Task: estimate the DFT-r2SCAN result for Hf2BSb(10-10) surface [P6_3/mmc] (remark: perhaps lowered by a distortion).
Answer: surface energy per unit area 1.53 J/m^2

Q: What does DFT-r2SCAN give for the (211) surface of Hf3P [I-4]?
A: The surface energy per unit area is 2.10 J/m^2.

Q: What does DFT-r2SCAN give for the (112) surface of ZrTe [I41md]?
A: The surface energy per unit area is 1.09 J/m^2.

Task: estimate the DFT-r2SCAN result for HoCoNi2Be2(131) surface [Cmmm].
Answer: surface energy per unit area 2.18 J/m^2

Q: What does DFT-r2SCAN give for Hf6IrSb2(11-21) surface [P-62m]?
A: The surface energy per unit area is 1.71 J/m^2.

Task: estimate the DFT-r2SCAN result for ZnGa2GeP4(102) surface [I-4].
Answer: surface energy per unit area 0.91 J/m^2

Task: estimate the DFT-r2SCAN result for CsK2YNb2O8(01-11) surface [P-3m1].
Answer: surface energy per unit area 0.51 J/m^2

Q: What does DFT-r2SCAN give for Tl2Ge2O7(011) surface [P2_1/c]?
A: The surface energy per unit area is 0.76 J/m^2.

Task: estimate the DFT-r2SCAN result for the (001) surface of TiRu6Si5 [Cmmm].
Answer: surface energy per unit area 2.10 J/m^2

Q: What does DFT-r2SCAN give for ordered Mg0.5Zn0.5Be3O4(100) surface [I-4m2]?
A: The surface energy per unit area is 1.51 J/m^2.

Q: What does DFT-r2SCAN give for ThTa3Ni2(20-21) surface [P6/mmm] (no spin)?
A: The surface energy per unit area is 2.08 J/m^2.

Task: estimate the DFT-PBEsol result for Ti6IrGa(111) surface [Pm-3].
Answer: surface energy per unit area 2.18 J/m^2

Task: estimate the r2SCAN+rVV10 result for TlSe(311) surface [Fm-3m].
Answer: surface energy per unit area 0.43 J/m^2

Q: What does DFT-r2SCAN give for the (010) surface of ErReB4 [Pbam]?
A: The surface energy per unit area is 2.77 J/m^2.

Task: estimate the DFT-r2SCAN result for ZrTi2W2AlC4(20-23) surface [P6_3/mmc].
Answer: surface energy per unit area 2.46 J/m^2

Task: estimate the DFT-r2SCAN result for the (10-2) surface of NbV2W7 [P2/m].
Answer: surface energy per unit area 3.58 J/m^2